{"compound": "amorphous InGaZnO4 of low density (5.53 g/cm³)", "system": "Ga atom (bonded to 4 O; 2.42 Å from the defect) at an O vacancy holding two H (charge +2; as one H on metal and a hydroxyl; the missing O was bonded to 2 In and 1 Zn; nearest metals In at 2.1 Å, In at 2.1 Å, Zn at 2.6 Å, Zn at 3.6 Å and Zn at 3.6 Å)", "method": "DFT-r2SCAN", "remark": "not checked against measurements; a learned potential made the glass; without the cell's charged background, about 0.2 eV higher per unit of positive charge; with the core hole its sign may differ", "initial-state Ga 1s binding-energy shift (relative to its element's mean in the defect-free film) [eV]": 0.54, "initial-state Ga 1s binding-energy shift (relative to the same atom without the defect) [eV]": 0.72}